Task: estimate the ωB97M-V//r2SCAN+rVV10 result for the reaction Ge2H6(g) + H* → GeH3* + GeH4(g) (exchange with a surface group; the molecule's Ge atom gives one of its own H atoms to the leaving group, and takes the surface's) at a surface Ge atom on H-terminated Ge(110) (1.36 nm² slab cell) (remark: not checked against measurements).
Answer: energy of adsorption before reaction, with negative values for bound states -0.31 eV, net reaction energy including product desorption, from separated reactants to separated products -0.25 eV, reaction energy excluding product desorption (separated reactants to adsorbed products) -0.43 eV and product desorption energy 0.18 eV

Task: estimate the r2SCAN + Boltzmann transport result for L12 MgAg3 (Pm-3m) (remark: this method missed its lab check).
Answer: electron-phonon resistivity ρe-ph at T = 295 K 3.01 uOhm cm, electron-phonon resistivity ρe-ph at T = 373 K 3.84 uOhm cm and electron-phonon resistivity ρe-ph at T = 673 K 7.04 uOhm cm

Q: What does r2SCAN+rVV10 give for a freestanding (110)-oriented monoclinic Hf₀.₅Zr₀.₅O₂ (P21/c) thin film with a thickness of 8 cation layers (Hf and Zr ordered in alternating planes, 1 × (O → NH) per face per 38 Å² surface cell) (remark: not checked against measurements; sensitive to the arrangement of H)?
A: The relative change in interlayer spacing from the bulk value for cation layers 7 and 8 (layer 1 at the face with the higher vacuum level) is -14.8 %.

Q: What does LC-ωPBE-D3(BJ)/SMD//B3LYP-D4 give for the aqueous cleavage of the Si-O bond of Si(OSiH3)F2-OSiH3 (a cluster model of SiO2) by water (helped by H2PO4⁻) (3 further explicit waters, etchant at 1 mol/L, associative path) (remark: this method missed its lab check)?
A: The ΔG‡ at 25 °C (maximum rise in G from the reactants or any prior minimum) is 42.5 kJ/mol and the log10 of the Eyring rate constant per bond (s⁻¹) at 25 °C and 1 M etchant is 5.3.

Q: What does r2SCAN-D4//ωB97X-D3(BJ) give for the fragmentation of gaseous AlH(OH) into AlH and OH⁻ upon electron capture (remark: not checked against measurements)?
A: The thermochemical reaction threshold ΔE(0 K) is 2.64 eV.

Task: estimate the PBE0-D3(BJ)//ωB97X-D3(BJ) result for the gas-phase dissociative electron attachment e⁻ + SbMe3 → SbMe2 + CH3⁻ (remark: not checked against measurements).
Answer: thermochemical reaction threshold ΔE(0 K) 2.53 eV

Q: What does DD-PBE0 on HSE06 geometries give for substitutional boron on the silicon site complexed with an oxygen vacancy (B_Si–V_O) in Si₂N₂O (disilicon dinitride oxide) (Cmc2₁) (charge 0, spin 1/2, about C1 symmetry, nucleus: B with 3 N at 1.47 to 1.48 Å, part of the defect, 3.75 Å from the atom with the most spin)?
A: The isotropic hyperfine parameter a for ¹¹B is -0.33 MHz, the axial part b of the boron-11 hyperfine tensor (where A∥ = a + 2b) is 0.68 MHz, the nuclear quadrupole coupling constant of ¹¹B is 3.40 MHz and the net unpaired spin inside the atomic Voronoi polyhedron is 0.023 electrons.

Task: estimate the r2SCAN+rVV10 result for Al-doped rutile TiO₂ with 1 Al replacing Ti and 1 interstitial H per 8 formula units (most stable arrangement found, (110)-oriented film, +2% in-plane biaxial strain, P1 symmetry, axes of the ideal rutile cell, a ≤ b) (remark: not checked against measurements; undoped rutile TiO2 comes out much too soft; includes local shifts around the defects).
Answer: mean polar displacement Δ_Ti along a 0.045 Å, average polar displacement of Ti along b 0.044 Å and mean polar displacement Δ_Ti along c 0.074 Å